Within GFN1-xTB (tight binding), W4SSe7 (P3m1) (+1.6% biaxial strain in the (0001) plane) is found to have a harmonic average of the effective mass of holes over crystal directions of 0.762 m_0, a strain energy of 5.856 meV atom⁻¹ and a mean in-plane normal stress in the tension-positive convention of 3.093 GPa.
Within BLYP, tetragonal HfTiO$_4$ (hafnium titanium oxide) (I4$_1$md) (at 15 gigapascals) is found to have a harmonic average of the effective mass of holes over crystal directions of 2.099 m_0.
Within DFT-r2SCAN, monoclinic Ca$_2$Br$_3$Cl (Pm) (-1.2% axial strain in the [001] direction) (remark: doubtful) is found to have a harmonic average of the effective mass of holes over crystal directions of 1.460 m_0.
triclinic La$_3$Y$_3$TaNbS$_{14}$ (P1) was studied in DFT-PBE (remark: doubtful), where its harmonic average of the effective mass of holes over crystal directions equals 1.669 m_0.